Simulation summary

compound, space group, method, remark, electron effective mass [electron masses]
AgAlSe2O8, #12, PBEsol, -, 0.46
Ba3HfSn2O9, P-3m1, LDA+U, -, 0.31
Al2Se5 (aluminum selenide), #12, r²SCAN+D3(BJ), -, 0.29
Bi4Se3O4, #38, HSE06, -, 0.43
cesium niobate (CsNbO3), #99, AM05, doubtful, 0.48
MgZn4S5 (magnesium zinc sulfide), #82, PBEsol, -, 0.19
In2Ga2AsSbP2, #6, HISS, -, 0.11
RbK2ReO4, I-4, PBEsol, doubtful, 2.73
Pb3CdSnTe5, R3m, rev-vdW-DF2, -, 0.12
YLuV2O8 (yttrium lutetium vanadium oxide), #82, TASK, -, 2.95
Cu4SiGeS4Te2, Cm, r2SCAN, -, 0.32
TaNb2Se6H3, #8, rVV10, doubtful, 0.62